Calculated properties

[PBE] Cd₃S₂Se [P3m1], -2% biaxial strain parallel to (0001): frequency of the lowest Γ-point optical mode (negative values denote imaginary frequencies) = 34.68 1/cm
[MACE-MPA-0 (machine-learned potential)] hafnium titanium vanadium nitride (Hf₂TiVN₄) [P2/m]: frequency of the lowest Γ-point optical mode (negative values denote imaginary frequencies) = 70.91 1/cm
[rVV10] SnGeSe₂ [Pmc2₁], under uniaxial strain of -4.5% in the [100] direction, other dimensions fixed: frequency of the lowest Γ-point optical mode (negative values denote imaginary frequencies) = 28.89 1/cm
[LDA] 1T-HfSe₂, -3% biaxial strain parallel to (0001): frequency of the lowest Γ-point optical mode (negative values denote imaginary frequencies) = 116.6 1/cm